Calculated properties

Compound	Symmetry	Functional	Remark	Energy relative to the R-3m order [meV/atom]
ordered Mg0.5Zn0.5O	P4/mmm, No. 123	r²SCAN+rVV10	doubtful: it includes the strain energy of another functional's geometry	-1.996